Calculated properties

When the crystalline NiW/amorphous Al2O3 interface, interfacial oxygen 7 nm⁻² is calculated with r2SCAN meta-GGA (remark: a learned potential made the glass), the workfunction of the detached gate metal is 5.127 eV and the unrelaxed W_sep is 1.791 J/m^2.
We ran r2SCAN meta-GGA on W3Al on amorphous Al2O3 (remark: a learned potential made the glass) and found that its workfunction of the detached gate metal is 4.209 eV and its unrelaxed W_sep is 2.053 J/m^2.